First-principles data

We ran DFT-r2SCAN on Sc3Si5 (P-62m, No. 189) and found that its electrical resistivity at 300 K is 41.3 micro-ohm cm.
We ran DFT-r2SCAN on Cd2SnO4 (Pbam) (-1.2% biaxial strain in the (100) plane) (remark: without LO-TO splitting) and found that its maximum zone-center phonon frequency (no LO-TO splitting) is 615 cm-1.
When NbMoS3Se (P3m1, No. 156) (+1.5% uniaxial strain parallel to [11-20]) is calculated with rVV10, the density of states N(E) averaged over approximately EF ± 0.2 eV is 0.529 states/eV per atom, the energy difference ΔE with respect to the unstrained lattice is 2.031 meV atom⁻¹ and the longitudinal stress in uniaxial tension (+) or compression (−) is 2.137 GPa.
We ran PBEsol+DMFT on SrNi2Si2 (I4/mmm, No. 139) and found that its largest long-lived d-shell local moment in the paramagnetic state is 0.059 μB, its largest equal-time local magnetic moment of any d shell is 0.970 μB and its quasi-particle mass in units of the bare band mass is 1.151.
When ordered K2Se0.5S2.5 (Cm, No. 8) is calculated with DFT-r2SCAN (remark: doubtful), the hole conductivity effective mass (directional harmonic mean) is 2.418 m_e.
When NbWSe4 (P2/m) is calculated with DFT-HSE06, the density of states N(E) averaged over approximately EF ± 0.2 eV is 0.374 states/eV per atom.
When Co3NiFe4 (Im-3m, No. 229) is calculated with DFT-PBEsol, the bulk modulus B0 is 212 GPa.
We ran DFT-r2SCAN on NbWCr2 (Fm-3m, No. 225) and found that its bulk modulus B0 is 260 GPa.
We ran DFT-PBEsol on Ba2PdAuP2 (P-6m2) (at 6 GPa) and found that its softest optical mode frequency at q = 0 (negative if unstable) is 72.67 cm-1.
When Li2O (P42/mnm) (+2% biaxial strain in the (001) plane) is calculated with DFT-PBEsol, the lattice strain perpendicular to the (001) planes is -0.763 %.
We ran MACE-MPA-0 (machine-learned potential) on Sc4Co (I4/m, No. 87) and found that its isotropic shear modulus μ (Hill approximation) is 20.84 GPa, its E_VRH is 55.65 GPa, its elastic modulus C11 is 80.58 GPa, its elastic modulus C12 is 43.97 GPa, its elastic modulus C13 is 38.77 GPa and its elastic modulus C33 is 102.9 GPa.
We ran DFT-r2SCAN on AuGaTe2 (I-42d) and found that its cell volume per atom is 30.1 Å³ per atom.